Calculated properties

Within r2SCAN, the ScSi–In2AsP(001) interface is found to have a specific interface energy γi of -0.94 J/m². Within r2SCAN+rVV10, the cubic CdSe(110)/TiCoSb(110) interface is found to have a W_sep of 1.84 J/m², a minimum atom–atom distance between film and substrate of 2.37 Å and a dipole potential step across the interface of 0.11 eV. the TiC(100)/ZnV2O6(201) interface was studied in r2SCAN+rVV10, where its minimum atom–atom distance between film and substrate equals 1.98 Å and its dipole potential step across the interface equals -1.53 eV. the ScB12(110)/ZnPtF6(01-12) interface was studied in r2SCAN+rVV10 (remark: this method failed a lab check: work of separation), where its W_sep equals 2.58 J/m². Within r2SCAN+rVV10 with HSE06 band edges, PbO(100) with an Al4CO4(010) overlayer is found to have a valence band discontinuity ΔEv (positive if higher in the film) of -2.39 eV and a conduction band discontinuity ΔEc (positive if higher in the film) of -0.08 eV. a vertical HfNI/SnSe heterostructure of monolayers was studied in r2SCAN+rVV10, where its binding energy between the layers equals 17.61 meV Å⁻², its interlayer spacing equals 3.581 Å and its interlayer dipole step equals -0.144 eV. RbNdS2(0001) with a Bi2O2Te(112) overlayer was studied in r2SCAN+rVV10 with HSE06 band edges (remark: 4f levels left out), where its valence band discontinuity ΔEv (positive if higher in the film) equals 0.49 eV. the NbRu(110)/B4C(010) interface was studied in r2SCAN+rVV10 (remark: this method failed a lab check: work of separation), where its W_sep equals 4.78 J/m². Within r2SCAN, a largely disordered ReTl electrode on ZrO2, interfacial oxygen 7 nm⁻² (remark: a learned potential made the glass) is found to have a metal work function after separation from the dielectric of 4.366 eV. Within r2SCAN with HSE06 band edges, Pd3Tl on amorphous HfO2 (remark: a learned potential made the glass; doubtful) is found to have a barrier height ΦBp of 3.274 eV. the GdSi–Si(001) interface, with interfacial Ti was studied in r2SCAN, where its specific interface energy γi equals 0.61 J/m². Ba3Ga on amorphous HfO2 was studied in r2SCAN (remark: a learned potential made the glass; this method failed a lab check: effective work function on HfO₂), where its effective work function (EWF) equals 3.260 eV. Within r2SCAN+rVV10, the Ta2Ni(101)/La2SiO5(10-1) interface is found to have a minimum atom–atom distance between film and substrate of 2.01 Å and a dipole potential step across the interface of 1.80 eV. a W2C(010)/InP(110) Schottky contact was studied in r2SCAN+rVV10 with HSE06 band edges (remark: this method failed a lab check: a barrier's change between two metals on one substrate), where its barrier height ΦBn equals 0.54 eV and its barrier height ΦBp equals 0.85 eV. Within r2SCAN+rVV10, an Al3Sc(111) coating on β-silicon nitride-type Si3N4(10−10) (remark: this method failed its lab check) is found to have a W_sep of 2.36 J/m², a work of adhesion (capped at twice the metal surface energy) of 2.36 J/m² and a wetting angle of 55 deg. Within HSE06 + SOC, the InAs/GaAs1−xSbx (x = 0.9375) heterojunction, pseudomorphic on InP(001) is found to have a conduction band discontinuity ΔEc (positive if higher in the second layer) of 1.011 eV, a valence band discontinuity ΔEv (positive if higher in the first layer) of -0.642 eV, a calculated Eg(first layer) of 0.319 eV and a calculated Eg(second layer) of 0.688 eV. a SixHf1−xO2 (x = 0.8) gate dielectric on SiGe was studied in r2SCAN (remark: a learned potential made the glass; this method failed its lab check), where its density of the dielectric equals 3.265 g/cm^3 and its electronic contribution to the insulator's dielectric constant equals 2.344. Within r2SCAN+rVV10, the GaAs(110)/MgSiAs2(110) interface, fit 2 is found to have a W_sep of 0.89 J/m², a d_min across the interface of 2.38 Å and a potential energy step across the interfacial dipole layer of 0.24 eV. Within r2SCAN, a crystalline CuRu electrode on Al2O3, interfacial oxygen 2 nm⁻² (remark: a learned potential made the glass; this method failed its lab check) is found to have an effective work function (EWF) of 5.108 eV. Within r2SCAN+rVV10, the Rh(111)/Ti5Se4(100) interface is found to have a W_sep of 2.36 J/m², a minimum atom–atom distance between film and substrate of 2.25 Å and a work function difference (film minus the substrate) of 1.78 eV. Within r2SCAN with HSE06 band edges, a largely disordered MgNi electrode on ZrO2, interfacial oxygen 2 nm⁻² (remark: a learned potential made the glass; doubtful) is found to have a barrier height ΦBp of 4.132 eV. I4/mmm SrO2(001) on Pm-3m KTaO3(100) was studied in r2SCAN+rVV10 with HSE06 band edges, where its valence band discontinuity ΔEv (positive if higher in the film) equals 0.33 eV and its conduction band discontinuity ΔEc (positive if higher in the film) equals 1.61 eV. the InxGa1−xP (x = 0.5)/AlxGa1−xAs (x = 0.4375) heterojunction, pseudomorphic on In0.8125Al0.1875P(001) was studied in HSE06 + SOC, where its conduction band discontinuity ΔEc (positive if higher in the second layer) equals 0.138 eV, its valence band discontinuity ΔEv (positive if higher in the first layer) equals -0.190 eV, its calculated Eg(first layer) equals 1.588 eV and its calculated Eg(second layer) equals 1.536 eV. Within r2SCAN+rVV10, the Ir(111)/TaSi2(0001) interface is found to have a W_sep of 5.99 J/m², a minimum atom–atom distance between film and substrate of 2.35 Å and a work function difference (film minus the substrate) of 1.34 eV.